InAs(111)B-2×2 free of foreign adsorbates, reaction H2O(g) → OH* + H* (dissociative adsorption) at two atoms of one trimer (bare As and bare As), 1.92 nm² supercell / HSE06-D3(BJ)//r2SCAN+rVV10 (remark: r2SCAN+rVV10 missed its lab check on barriers) / forward reaction barrier from the adsorbed state 1.53 eV / apparent activation energy (TS relative to the separated reactants) 1.24 eV / reverse activation energy 0.77 eV / energetic span of the reaction path (largest rise from any state to a later one) 1.53 eV
amorphous Ga2O3, Ga atom (bonded to 5 O; 3.07 Å from the defect) at an O vacancy with one H 3.0 Å away (charge -1; as H on metal; the missing O was bonded to 3 Ga; the metals nearest to the vacant site are Ga at 1.0 Å, Ga at 1.8 Å, Ga at 2.5 Å, Ga at 3.0 Å and Ga at 3.2 Å) / HSE06 on r2SCAN geometries (remark: such values missed their lab check; a learned potential made the glass; metals trap two of the electrons; includes a lasting rearrangement of the glass) / C_Q(⁷¹Ga) -12.3 MHz
substitutional Ga on the Si site near the a-SiO2/a-InGaZnO4 interface, model 2, 2.8 Å deep in the a-SiO2 layer measured from interface 1, bonded to 4 O / HISS (remark: one site in one model; involves a charge at which the stack's own anions bond to each other; the same calculation in HSE06 missed its lab check) / effective correlation energy U_eff at charge state 0 -0.22 eV
cubic silicon [Fd-3m, #227], Zr substituting for Si at the 90° Shockley partial, Burgers vector 1/6⟨112⟩, line along ⟨110⟩, glide plane (111), core structure: glide set, with the double-period reconstruction, one defect per 15.4 Å of line / r²SCAN (remark: this method missed its lab check) / binding energy to the dislocation (positive = attractive) at a Fermi level 0.07 eV above the VBM 1.49 eV / binding energy to the dislocation (positive = attractive) at a Fermi level 0.59 eV above the VBM 1.49 eV
the reaction Ni(EtCp)2(g) + 3/2 AlI3(g) → NiAl(s) + 1/2 AlI(g) + 7 C2H2(g) + 4 HI(g) / ωB97M(2) with measured sublimation enthalpies and rev-vdW-DF2's formation energy of the solid (remark: the same calculation in ωB97M-V missed its lab check) / heat of reaction at 298 K (ΔH) 18.91 eV
clean RuAl(110), ordered monolayer of the carboxylic acid C13H26O2 (R-COOH → RCOO* + ½ H2, R = dodecyl), 1-molecule cell, 3.99 molecules/nm² / optB88-vdW on rev-vdW-DF2 geometries (remark: not checked against measurements; r2SCAN+rVV10's magnetism here may be an artefact; noisy by about 0.05 eV) / φ (uncoated substrate) 4.91 eV
single NbOCl2 sheet adopting the NbOI2 crystal structure, ε_halogen-bridged = +4%, other axis fixed, relaxed from a polar start / r2SCAN+rVV10 (remark: not checked against measurements) / σ_2D along the metal–oxygen chains (tensile > 0) 0.24 N/m / 2D stress along the halide-bridging axis, tensile taken as positive 2.75 N/m
wurtzite aluminum nitride [P63mc, #186], complex of a C dopant on a N site and a C dopant on a N site (CN–CN), charge +4, Cs symmetry, local vibrational mode: the only one, mainly a stretch of C-C / r²SCAN / change in harmonic wavenumber when both of the defect's carbon-12 atoms are replaced by carbon-13 -72.0 cm⁻¹
solid Zr2(C6H15NSi)2(NMe2)4 (C6H15NSi has SMILES CC[Si]([N-2])(CC)CC), molecular crystal, P21/c symmetry, primitive-cell Z = 2, hypothetical structure with the Ti analogue as template / r2SCAN+rVV10//rev-vdW-DF2 (remark: the same calculation in rev-vdW-DF2 missed its lab check on differences between like compounds; melting and decomposition are ignored) / common logarithm of the equilibrium vapor pressure in Pa at 25 °C -7.4 / common logarithm of the equilibrium vapor pressure in Pa at 150 °C 0.2 / common logarithm of the equilibrium vapor pressure in Pa at 200 °C 2.1 / common logarithm of the equilibrium vapor pressure in Pa at 250 °C 3.6 / temperature for a sublimation pressure of 1 Torr 475 K
N vacancy near the interface of Si3N4 on polar Al0.25Ga0.75N surfaces, 5.3 Å into the amorphous Si3N4 from interface 2, the N face, (000-1), of Al0.25Ga0.75N against Si3N4, total charge +2, reaction: H in the N vacancy → the vacancy + H on a nearby anion / r2SCAN + transition-state theory with a kT/h prefactor (remark: one path at one site in one model; a route with other bond changes is lower; not checked against measurements) / log10(kf/s⁻¹) with zero-point energy correction at 125 °C -9.3 / log10(kf/s⁻¹) with zero-point energy correction at 400 °C 0.0
alpha-Al2O3 [R-3c], C on O's site next to Zn on Al's site, charge -1, spin 1, about C1 symmetry, nucleus: C with 3 Al at 1.91 to 2.07 Å and 1 Zn at 2.14 Å, part of the defect and with the most spin / HSE06 / smallest-magnitude principal value of the ¹³C hyperfine tensor -45.8 MHz / ¹³C hyperfine principal value A2 (intermediate in magnitude) 53.0 MHz / principal ¹³C hyperfine coupling constant of largest magnitude 60.3 MHz / core-polarization contribution to the ¹³C isotropic hyperfine coupling constant -76.5 MHz
pre-reaction complex of the gas-phase protolysis TaI5 + (CH3)3CNH2 → Ta((CH3)3CNH)I4 + HI, S = 0 / PBE0-D3(BJ)//ωB97X-D3(BJ) (remark: not checked against measurements) / enthalpy change from the free reactants at 298 K -108.9 kJ/mol
interstitial O near the interface of amorphous Al2O3 on amorphous InGa3Zn2O8, 2.2 Å into the amorphous InGa3Zn2O8 from interface 1, bonded to 1 Al + 1 In + 1 Zn at charge +2, bonded to 2 Al + 1 Ga + 1 Zn at charge -2 / HSE06 (remark: one site in one model; a metastable level; the defect moves or rebonds away from this site; not converged with the cell's size; its depth differs with its charge; this method missed its lab check) / (-1/-2) charge transition level above the VBM of amorphous InGa3Zn2O8 1.02 eV / (-1/-2) charge transition level below the CBM of amorphous InGa3Zn2O8 1.84 eV / (-1/-2) charge transition level above the VBM of amorphous Al2O3 0.77 eV / (-1/-2) charge transition level below the CBM of amorphous Al2O3 4.67 eV
hexagonal zinc oxide [P63mc, #186], WZ, [10-11] tension, other σij = 0 / r²SCAN / volumetric strain at a tensile strain of 15% 2.6 % / volumetric strain at a tensile strain of 17.5% 2.7 % / volumetric strain at a tensile strain of 18.8% 2.4 % / volumetric strain at a tensile strain of 20% 2.1 % / volumetric strain at a tensile strain of 20.6% 1.7 %
P adatom on Ti(0001), lowest-energy site at a coverage of 1.9 P/nm² / RPBE on rescaled rev-vdW-DF2 geometries (remark: the same calculation in rev-vdW-DF2 missed its lab check on pure metals; magnetic, but relaxed without spin) / P adsorbate formation energy relative to PH3(g) less 3/2 H2(g) (negative means exothermic) -1.93 eV
P out-diffusion at Si-terminated IrSi(011), cell axes b < a < c, 1.3 P per nm², starting at the favoured site 2.15–4.3 Å deep and ending at the favoured site ≤ 2.15 Å deep / r2SCAN+rVV10 + harmonic transition-state theory on rescaled rev-vdW-DF2 geometries and vibrations (remark: not checked against measurements; a whole plane shifted sideways, so it may depend on the slab's size; the saddle leads to a state with a displaced host atom) / lg(k/s⁻¹) at 200 °C 3.3 / lg(k/s⁻¹) at 300 °C 5.0 / lg(k/s⁻¹) at 400 °C 6.2